| Formula | Symmetry | System | Functional | Remark | Result |
|---|---|---|---|---|---|
| Pd5CuGa6 | Cmmm | (010) surface, 19.5 Å film | HSE06 | doubtful: it includes the strain energy of another functional's geometry | surface energy 0.88 J/m² |
| HfZrTa2Si2 | - | (100) film, about 8 Å thick, with Ti for the outermost Ta | HISS | - | density of states within about 0.2 eV of the Fermi level 0.654 states/eV per atom |